Computed values

PBEsol predicts that Ni randomly substituted for Mo in Mo [Im-3m, No. 229] (3.0 per 100 lattice sites) has a closest Ni···Ni contact of 2.71 angstrom, a closest Ni···Mo contact of 2.66 angstrom and a closest Mo···Mo contact of 2.63 angstrom.